DFT results

According to ωB97X-D3(BJ), the gas-phase reaction Al(CH3CH(CH3)O)(CH3)2 + B(OH)(OSiH3)2 → Al(OB(OSiH3)2)(CH3)2 + CH3CH(CH3)OH (second reactant: a molecular model of boron's hydroxyl; surface modeled: silica) (remark: the new group bends back onto the metal, which a surface may not allow) has a Al-O distance (new bond in the first product) of 1.73 Å, a Al-O Mayer bond order (new bond in the first product) of 1.00 and a Hirshfeld charge on the Al in the first product of 0.57 e.
According to r2SCAN+rVV10, the reaction HCOOH → O2CH* + H* (by O-H scission, opening one of the surface's Si-O bonds) on amorphous SiO$_{2}$ surface with an OH density of 4.1 nm⁻² (1.45 nm² of surface per supercell) (remark: not checked against measurements; one patch of a glass that a learned potential made; the slab has a lower form) has a reaction energy (from the separated reactants to the adsorbed products, with the surface annealed) of -1.07 eV.
At the RPBE//r2SCAN+rVV10 level, the reaction OH(surface) + 1/2 F2(g) → F(surface) + 1/2 O2(g) + 1/2 H2(g) on hydroxylated wurtzite ZnO(0001), with 5.6 bridging OH per nm², after replacing 0.9 OH per nm² by F (1.08 nm² cell) (remark: not checked against measurements; the polar slab has an unscreened field) shows a mean reaction energy (from zero up to this coverage) of -0.78 eV.
According to rev-vdW-DF2//r2SCAN+rVV10, the reaction Hf* + 4 F* + 3 SiBr4(g) → Hf vacancy + HfFBr3(g) + 3 SiFBr3(g) at a top Hf atom (originally bonded to 5 F and 1 O) on amorphous HfO2 with 6.7 F per nm² (1.19 nm² cell) (remark: r2SCAN+rVV10 missed its lab check on which materials etch; one patch of a glass that a learned potential made; the surface is metastable, as it has a lower form) has an overall reaction energy per atom removed of 2.62 eV.
According to rev-vdW-DF2//r2SCAN+rVV10, the reaction HCl(g) → Cl(surface) + 1/2 H2(g) on MoS$_{2}$ nanosheet one layer thick, carrying 8.6 Cl adatoms per square nanometre (periodic surface cell, 1.40 nm² in area) (remark: not checked against measurements; a rebuilt layer, which a real surface needn't reach) has a mean reaction energy (from zero up to this coverage) of 0.94 eV.
At the detailed balance with unit sticking on rev-vdW-DF2 level, BH$_{2}$Br on the (110) surface of molybdenum (remark: this method missed its lab check on binding energies; some starts fell apart, so it may be short-lived) shows a log10 of the desorption rate constant in s⁻¹ (200 °C) of -13.8, a log10 of the desorption rate constant in s⁻¹ (300 °C) of -8.4 and a log10 of the desorption rate constant in s⁻¹ (400 °C) of -4.7.
At the r2SCAN+rVV10 level, hexafluoroacetylacetone (enol) adsorbed on bare θ-TaN(0001), ending in Ta (coverage 1.12 per nm², intact) (remark: the surface is metastable, as it has a lower form; at best metastable, as a reacted form is lower in r2SCAN+rVV10) shows a deformation energy of the surface of 0.24 eV, a deformation energy of the adsorbate of 4.79 eV, an interaction energy of the deformed adsorbate and surface of -9.95 eV and a nonlocal dispersion term of the adsorption energy of -0.84 eV.
At the HSE06 on r2SCAN+rVV10 geometries level, polar orthorhombic (Pca21) HfO$_{2}$ with Ti on 6.25% of the cation sites ((111)-oriented film at 0% epitaxial strain, biaxial, one Hf$_{30}$Ti$_{2}$O$_{64}$ special quasirandom structure, uniform switching through the t-phase) (remark: not checked against measurements; the tetragonal structure is distorted) shows a switching barrier of 68.4 meV per formula unit.
According to r2SCAN+rVV10, the band of the N-H stretch of weakly hydrogen-bonded NH bonded to two Si (one mode per cell) at the reacting site before the step N-H* + SiMe3Cl → N-SiMe2Cl* + CH4 on β-Si$_{3}$N$_{4}$(0001) with 6.0 NH$_{2}$/nm² and 6.0 NH/nm² (computational cell 1.5 nm² in area) (remark: not checked against measurements) has an infrared intensity (per cell, field normal to the surface) of 11 km/mol.
According to r2SCAN ΔSCF on HSE06 geometries, a Si atom (bonded to 1 O at 1.66 Å and 3 Si at 2.28 to 2.54 Å; 1.3 Å from the defect's centre; 0.9 Å into the Si from the interface) at an O vacancy (charge 0; 0.4 Å into the Si from the interface) in a stack of Si(001)–SiO$_{2}$ interface subjected to a biaxial compression of 1.5% (remark: atoms' shifts narrowly missed their lab check; one small model of the interface; the frozen core made Si's shifts 12% too large in test molecules) has a core-level Si 2p binding-energy shift (relative to the mean line inside the Si without the defect) of 0.88 eV.
According to r2SCAN+rVV10, Cl adsorbed on free-standing monolayer 1T-HfS$_{2}$ has a most stable charge with Fermi level in mid gap of -1 e.
At the r2SCAN+rVV10//rev-vdW-DF2 level, the reaction Ni(iPr-amd)2(g) → Ni(s) + 2 CH3CH(CH3)NCHCH3(g) + 2 CH3CN(g) + C2H4(g) + H2(g) (iPr-amd: N,N'-diisopropylacetamidinate) (remark: this method missed its lab check, putting depositions too far uphill) shows an electronic reaction energy of 3.69 eV, a reaction free energy with each gas at 1 bar (200 °C) of -0.92 eV, a reaction free energy with each gas at 1 bar (300 °C) of -1.76 eV and a reaction free energy with each gas at 1 bar (400 °C) of -2.58 eV.
At the PBEsol + Kubo-Greenwood level, carbon atoms inserted at random interstitial positions in cubic nickel monoaluminide (Pm$\bar{3}$m) (concentration of 6.1 per 100 lattice sites, initially placed at the site identified by a DFT search, no lattice vibrations, isotropic average) (remark: not checked against measurements; the interstitials may not be on their most stable site; another site could change it twofold or more; many interstitials left their starting site; a cell changed shape, which a film might not allow; not fully relaxed) shows a residual resistivity of 71.7 μΩ cm and a residual resistivity per defect concentration of 12 μΩ cm per % of sites.
At the r2SCAN+rVV10 level, Si on the Hf sublattice at the 180° domain boundary on (100) in polar orthorhombic HfO$_{2}$ (Pca2_1, No. 29) (tetragonal order parameter of equal sign on both sides, polar layers in registry, charge q = 0, defect at (0, 0, 0) referred to the nonpolar parent cell, 51 Å² of wall per defect) (remark: not checked against measurements; the fixed cell favours places midway through a step; the wall is held partway through a step, so it depends on the defects' spacing) shows a binding energy to the wall (positive if they attract) of 0.727 eV.
According to RPBE on r2SCAN geometries, the O primary knock-on atom (PKA) in aluminum(III) oxide (corundum lattice, 190-atom box at 0 K, 22.6 eV transferred to an atom with 4 bonds to Al, knock-on direction roughly 3° from [$\bar{1}$010], 48° from heading straight at a bonded atom, O atom 2.5 Å ahead lying 0.1 Å off the initial line of flight, single simulation) (remark: not checked against measurements) has a potential energy over the perfect crystal's (at the trajectory's highest frame) of 16.98 eV.
According to a collision-limit estimate on ωB97M-V//PBE0-D3(BJ), the gas-phase reaction Cu(nacnac)(thf) → Cu(nacnac) + THF (nacnac: N,N'-dimethyl-2,4-pentanediiminato, thf: tetrahydrofuran) (remark: not checked against measurements) has a log10 of an upper bound on the high-pressure rate constant in s⁻¹ (200 °C) of 13.0.
At the r2SCAN-D4//ωB97X-D3(BJ) level, the gas-phase abstraction Cu(iPr-amd) + OH → Cu(CH3CH(CH3)NC(CH2)NCH(CH3)CH3) + H2O (iPr-amd: N,N'-diisopropylacetamidinate) (remark: the same calculation in ωB97M-V missed its lab check on activation energies; the saddle lies below the separated products) shows an activation enthalpy at 298 K (from separated reactants, doublet path) of -107.9 kJ/mol.
At the optB88-vdW//rev-vdW-DF2 level, the reaction Ru(C2H5)Cp(CO)2* → Ru(cyclo[CCHCHCHCH])(C2H5)(CO)2* + H* on Ru(0001) precovered with 10.1 O per nm² (slab area 1.59 × 10⁻¹⁴ cm² per cell) (remark: the same calculation in rev-vdW-DF2 missed its lab check on clean surfaces' barriers; it binds differently on the clean surface) shows an energy of the transition state less that on the clean surface, both relative to the gas of 2.26 eV.
According to PBEsol + Landauer transport, the bcc W(110) / one sheet of graphene / bcc W(110) junction (stack given bottom to top, 8:11:8 coincidence cells, strain up to 2%, sequential in-plane rotations 11° then 11° of the close-packed rows relative to the layer below, sheet referenced to its zigzag rows) (remark: the same calculation in r2SCAN missed its lab check on sharp joins of pure metals; an idealized interface; a layer is distorted or partly rebuilt) has a specific resistance of 2.51 fΩ m², a mean electron reflection probability of 69.3 % and a Landauer conductance per area of 0.2763 ×10¹⁵ S/m².
At the optB88-vdW//r2SCAN+rVV10 level, the reaction APTES → C9H22NO3Si* + H* (by N-H scission, with the H going to the surface's N; APTES = (3-aminopropyl)triethoxysilane) on bare TiN(100) (1.16 nm² cell) (remark: r2SCAN+rVV10 missed its lab check on barriers; crowded by its periodic images) shows an activation barrier (from the adsorbed state) of 1.43 eV and a transition-state energy (relative to the separated reactants) of -1.37 eV.
At the rev-vdW-DF2 on r2SCAN+rVV10 geometries level, one antimony atom on an unsupported 1T-phase TiS$_{2}$ monolayer with one sulfur vacancy on the upper side (remark: not checked against measurements) shows a barrier to pass through the sheet from where it lands (from above) of 2.86 eV and a barrier to pass through the sheet from where it lands (from below) of 2.13 eV.
At the ωB97M-V//ωB97X-D3(BJ) level, gaseous NiF⁺ (cation of: nickel monofluoride) shows a ground-state spin multiplicity of 3.
At the DFT (r2SCAN) level, an N dangling bond (backed by three Ga) near the interface of Si3N4 on the polar faces of GaN (0.8 Å into the GaN from interface 2, the N face, (000-1), of GaN against Si3N4, total charge +1, reaction: N-H + H on an anion → bare N + H2) (remark: one path at one site in one model; more than one step, with one saddle converged; only H's modes are counted; not checked against measurements) shows a zero-point correction to the forward barrier (with hydrogen) of -0.280 eV, a zero-point correction to the forward barrier (with deuterium) of -0.198 eV, a zero-point correction to the reverse barrier (with hydrogen) of -0.024 eV, a zero-point correction to the reverse barrier (with deuterium) of -0.017 eV, a zero-point correction to the reaction energy (with hydrogen) of -0.256 eV and a zero-point correction to the reaction energy (with deuterium) of -0.181 eV.
According to optB88-vdW//rev-vdW-DF2, the reaction Al(C2H5)2Cl* → Al(C2H5)Cl* + C2H5* on Al/Co-terminated CoAl(110) (remark: the same calculation in rev-vdW-DF2 missed its lab check) has an activation barrier from the adsorbed reactant of 0.06 eV and an energy of the transition state relative to the gas-phase reactant of -1.70 eV.
According to r2SCAN molecular dynamics, the Al primary knock-on atom (PKA) in hexagonal aluminium nitride (P6$_{3}$mc) (wurtzite structure, bonded to 4 N, 192-atom cell at 0 K, kicked along [-0.7 1 -0.3 0.12], 50° from pointing at a bonded neighbour, on a line that passes 0.8 Å from the Al atom 3.0 Å ahead) (remark: not checked against measurements) has a threshold displacement energy (for any lasting damage) of 37.4 eV and a threshold displacement energy (for a Frenkel pair, not necessarily of the struck atom) of 37.4 eV.
At the ωB97M-V//ωB97X-D3(BJ) level, the RuBr(CO) + Br⁺ dissociation channel of isolated RuBr$_{2}$(CO)⁺ (remark: not checked against measurements; a ground state's spin is unsure) shows a dissociation energy at 0 K of 5.46 eV.
At the scalar-relativistic CCSD(T) level, the beryllium–germanium neutral-atom pair in isolation (state: lowest found, energy reference: free atoms) (remark: not checked against measurements) shows an interaction energy (0.35 Å apart) of 736.9 eV, an interaction energy (0.4 Å apart) of 537.9 eV, an interaction energy (0.45 Å apart) of 399.8 eV, an interaction energy (0.5 Å apart) of 298.4 eV, an interaction energy (0.6 Å apart) of 168.6 eV and an interaction energy (0.7 Å apart) of 99.64 eV.
According to transition-state theory on optB88-vdW//r2SCAN+rVV10, the reaction MoCl5 → MoCl4* + Cl* at a full inhibitor layer of aniline (bound by aniline → aniline*; 1.8 per nm²), less one molecule per cell, on bare Pt(111) surface (at a gas pressure of 10 Pa, in a 1.67 nm² simulation cell) (remark: not checked against measurements; its electronic state is in doubt; the product can fall back, so it assumes a further step that takes 1 s; with estimated vibrations) has a log10 of the net rate per site in s⁻¹, ignoring competing reactions (250 °C) of 1.7, a log10 of the net rate per site in s⁻¹, ignoring competing reactions (400 °C) of 1.5 and a log10 of the net rate per site in s⁻¹, ignoring competing reactions (550 °C) of 1.3.
According to ωB97M-V//ωB97X-D3(BJ), the gas-phase ion-pair formation e⁻ + SiH2(NMe3) → SiH(NMe3)⁺ + H⁻ + e⁻ (remark: not checked against measurements) has a thermochemical threshold energy at 0 K of 8.40 eV.
According to HSE06 on r2SCAN geometries, an O atom (bonded to 1 In, 1 Ga and 2 Zn; 3.48 Å from the defect) at interstitial H (charge -1; as a hydroxyl; nearest metals Zn at 2.4 Å, Zn at 2.5 Å, Ga at 2.5 Å, Zn at 2.9 Å and Zn at 3.1 Å) in a-InGaZnO$_{4}$ model prepared by cooling at 270 K/ps (remark: such values missed their lab check; a learned potential made the glass; metals trap two of the electrons, and in HSE06 such forms are almost never as stable as charge +1) has a quadrupole coupling C_Q of ¹⁷O of -2.39 MHz.
According to r2SCAN+rVV10, the reaction Al* + 3 F* + 2 H(Me2amd)(g) → Al vacancy + AlF(Me2amd)2(g) + 2 HF(g) (Me2amd = N,N'-dimethylacetamidinate) at a top Al atom (originally bonded to 5 F) on AlF$_{3}$ in the amorphous phase (periodic surface cell, 1.39 nm² in area) (remark: this method missed its lab check on which materials etch; one site of one small amorphous model) has an overall reaction energy per atom removed of 4.59 eV.
At the PBEsol ΔSCF on r2SCAN+rVV10 geometries level, a surface Si atom (bonded to H, 4 Ni and Si; 0.1 Å below the adsorbate-free surface's top heavy atom) beside intact adsorbed SiH3Cl on bare (010) surface of NiSi (space group Pnma, b < a and b < c) (surface concentration Γ = 0.89 nm⁻²) (remark: its lab check passed, but had no case like this; the thin slab distorts; the surface is metastable, as it has a lower form; partly dissociated, with a bond stretched by over 18%; at best metastable, as a reacted form is lower) shows a core-level Si 2p3/2 binding energy (from the Fermi level, calibrated to one measured line) of 99.77 eV and a core-level Si 2p3/2 binding-energy shift (relative to the substrate's own line) of 0.01 eV.